Calculated properties

According to LC-ωPBE-D3(BJ)/SMD//B3LYP-D4, the aqueous cleavage of the Si-O bond of Si(OSiH3)(OH)F-OSiH3 (a cluster model of SiO2) by HF2⁻ (3 further explicit waters, etchant at 1 mol/L, associative path) (remark: this method missed its lab check) has a ΔG‡ at 25 °C (maximum rise in G from the reactants or any prior minimum) of 52.6 kJ mol⁻¹ and a log10 of the Eyring rate constant per bond (s⁻¹) at 25 °C and 1 M etchant of 3.6.
At the transition-state theory on ωB97M-V//r2SCAN+rVV10 level, the reaction O-H* + Hf(NMe2)4 → O-Hf(NMe2)3* + HNMe2 (Hf(NMe2)4 = tetrakis(dimethylamido)hafnium) at a full inhibitor layer of pyrrole (bound by pyrrole + OH* → C4H4N* + H2O; 3.3 per nm²), less one molecule per cell, on amorphous HfO2 with 6.7 OH per 100 Å² of surface (1.19 nm² cell, gas at 10 Pa) (remark: not checked against measurements; one patch of a glass that a learned potential made; with estimated vibrations) shows an activation energy from the local Arrhenius slope for gaseous product desorption at 250 °C of 1.43 eV and a decadic logarithm of the rate constant for release of the gaseous product from the surface in s⁻¹ at 250 °C of 5.5.